Computed values

Calculations on a C atom (bonded to 2 H, C and S) of intact adsorbed EtSH on AlN(0001) with 75% F coverage relative to the top-layer Al sites (coverage 1.00 per nm²) with r2SCAN on r2SCAN+rVV10 geometries (remark: the slab has an unscreened polarization field; a bond of the surface opens) yield a Bader charge of C (ground state) of -0.04 e, a Bader charge of C (with the core hole, counting its charge) of -1.05 e and an adsorbate's gain of Bader electrons with the core hole (which overstates the charge transfer) of 0.18.
Calculations on a C atom (bonded to 2 H, O and C; one of 4 alike) of intact adsorbed Si(OEt)4 on bare cubic TaN(100), distorted (coverage 0.65 per nm²) with r2SCAN on r2SCAN+rVV10 geometries (remark: the thin slab distorts; the surface is metastable, as it has a lower form) yield a Bader charge of C (ground state) of 0.53 e and a range of the initial-state C 1s shifts over the like atoms (highest less lowest) of 0.55 eV.
Calculations on a C atom (bonded to 3 H and C; one of 4 alike) of intact adsorbed Hf(NEtMe)4 on OH-terminated m-ZrO2(-111) (4.5 bridging OH nm⁻²) (coverage 0.75 per nm²) with r2SCAN on r2SCAN+rVV10 geometries (remark: at best metastable, as a reacted form is lower; a bond of the surface opens) yield a Bader charge of C (ground state) of 0.08 e, a Bader charge of C (with the core hole, counting its charge) of -1.09 e, an adsorbate's gain of Bader electrons with the core hole (which overstates the charge transfer) of 0.16 and a range of the initial-state C 1s shifts over the like atoms (highest less lowest) of 0.29 eV.
Calculations on a C atom (in CH2Ga; bonded to 2 H and Ga, and to Ga of the surface) of the adsorbed product of the step O-GaMe2* → O-Ga(CH2)* + CH4 (earlier: GaMe3 binds at O-H and loses Me as CH4) on OH-terminated β-Ga2O3(010) with 5.8 terminal and 5.8 bridging hydroxyls per nm² (coverage 0.73 per nm²) with r2SCAN on r2SCAN+rVV10 geometries (remark: the product may have lower forms) yield a Bader charge of C (ground state) of -0.71 e, a Bader charge of C (with the core hole, counting its charge) of -1.30 e and an adsorbate's gain of Bader electrons with the core hole (which overstates the charge transfer) of 0.45.